harmonic transition-state theory on RPBE//rev-vdW-DF2 run on reaction Rh(MeCp)(chd)* → Rh(cyclo[CH2CHCHCHCHCH])(MeCp)* + H* on Rh(111), chd: 1,3-cyclohexadiene (remark: the reactant is unbound in this method, so this means little) finished: log10 kf(200 °C) in s⁻¹ = 7.5, log10 kf(300 °C) in s⁻¹ = 8.4, log10 kf(400 °C) in s⁻¹ = 9.1
harmonic transition-state theory on rev-vdW-DF2 run on *RuCl₂ + *H → *RuCl + *HCl on Ru(0001) (remark: this method missed its lab check on barriers; only an estimate, as no saddle converged) finished: log10 of the forward reaction rate per site in s⁻¹ at unit coverages and 200 °C = -4.5, log10 of the forward reaction rate per site in s⁻¹ at unit coverages and 300 °C = -1.0, log10 of the forward reaction rate per site in s⁻¹ at unit coverages and 400 °C = 1.4, log10 of the reverse rate constant in s⁻¹ at 300 °C, per site at unit coverages = 11.9
harmonic transition-state theory on rev-vdW-DF2 run on reaction MoHCp(CO)3* → MoCp(CO)3* + H* on Mo(110) (remark: this method missed its lab check on barriers; it probably has a faster way to split) finished: log10 kf(200 °C) in s⁻¹ = 13.0, log10 kf(300 °C) in s⁻¹ = 13.1, log10 kf(400 °C) in s⁻¹ = 13.1, log10 of the reverse rate constant in s⁻¹ at 300 °C, per site at unit coverages = 3.7, log10 of the probability of reaction per surface impingement from the gas at 300 °C = 0.0
harmonic transition-state theory on rev-vdW-DF2 run on reaction IrCp(CO)* → Ir(Cp)* + CO* on Ir(111) (remark: this method missed its lab check on barriers) finished: log10 kf(200 °C) in s⁻¹ = 12.0, log10 kf(300 °C) in s⁻¹ = 12.1, log10 kf(400 °C) in s⁻¹ = 12.2, log10 of the reverse rate constant in s⁻¹ at 300 °C, per site at unit coverages = 8.1